perovskite SrTiO3 with 1 Ba for Sr in 4 formula units, (110) film at 0% biaxial strain, space group Pm, pseudocubic axes a ≤ b | DFT (LDA) (remark: not checked against measurements; for one orientation of the dopants; the cell is polar, so this may be a frozen ferroelectric's response; its symmetry isn't settled; omits the quantum motion that keeps real SrTiO3 non-polar; includes local shifts around the defects) | ionic polarization from formal charges 9.6 μC/cm²
rutile TiO2 with 2 Al for Ti and 1 O vacancy in 16 formula units, lowest arrangement found, (101) film at -1% biaxial strain, space group P1, the ideal rutile cell's axes | DFT-PBEsol (remark: not checked against measurements; the rutile cell can't hold a distortion that may lower it; for one orientation of the dopants; the cell is polar, so this may be a frozen ferroelectric's response; undoped rutile TiO2 comes out much too soft; includes local shifts around the defects) | ionic polarization from formal charges 8.4 μC/cm²